Computed values

formula & symmetry & method & result \\
\hline
kuznetsovite (Hg$_{3}$(AsO$_{4}$)Cl) & - & DFT-r2SCAN & mean Hg Bader volume 20.5 Å^3; mean As Bader volume 7.7 Å^3; mean O Bader volume 14.0 Å^3; mean Cl Bader volume 26.4 Å^3 \\
NaTlHfF$_{6}$ & P-31c, no. 163 & DFT-r2SCAN & mean Na Bader volume 8.3 Å^3; mean Tl Bader volume 32.8 Å^3; mean Hf Bader volume 9.8 Å^3; mean F Bader volume 18.1 Å^3 \\
Rh$_{3}$In$_{4}$ & R-3m, no. 166 & DFT-r2SCAN & mean Rh Bader volume 19.1 Å^3; mean In Bader volume 17.7 Å^3 \\
BiInSnCl6 & P-31c & r2SCAN+rVV10 & mean Bi Bader volume 20.4 Å^3; mean In Bader volume 31.2 Å^3; mean Sn Bader volume 22.7 Å^3; mean Cl Bader volume 35.0 Å^3 \\
ZrCu8In3 & P3m1 & DFT-r2SCAN & mean Zr Bader volume 14.4 Å^3; mean Cu Bader volume 13.4 Å^3; mean In Bader volume 18.1 Å^3 \\
RbZnInBr$_{4}$ & P2$_{1}$/m, no. 11 & r2SCAN+rVV10 & mean Rb Bader volume 28.1 Å^3; mean Zn Bader volume 13.4 Å^3; mean In Bader volume 32.4 Å^3; mean Br Bader volume 38.8 Å^3 \\
Pd5In2Ge & Pbam & DFT-r2SCAN & mean Pd Bader volume 17.1 Å^3; mean In Bader volume 15.2 Å^3; mean Ge Bader volume 13.6 Å^3 \\
Tl$_{4}$Ag$_{6}$S$_{5}$ & P31m, no. 157 & r2SCAN+rVV10 & mean Tl Bader volume 29.3 Å^3; mean Ag Bader volume 21.3 Å^3; mean S Bader volume 24.4 Å^3 \\
Rh$_{2}$IrZn$_{8}$ & Immm, no. 71 & DFT-r2SCAN & mean Rh Bader volume 17.9 Å^3; mean Ir Bader volume 20.1 Å^3; mean Zn Bader volume 12.3 Å^3 \\
divanadium hydride & C2/m, no. 12 & DFT-r2SCAN & mean V Bader volume 12.0 Å^3; mean H Bader volume 4.5 Å^3 \\
NaV$_{2}$AsO$_{8}$ & C2/m, no. 12 & DFT-r2SCAN & mean Na Bader volume 8.8 Å^3; mean V Bader volume 7.7 Å^3; mean As Bader volume 5.7 Å^3; mean O Bader volume 15.6 Å^3 \\
Ir5PtAl6 & Cmmm & DFT-r2SCAN & mean Ir Bader volume 23.0 Å^3; mean Pt Bader volume 22.3 Å^3; mean Al Bader volume 4.3 Å^3 \\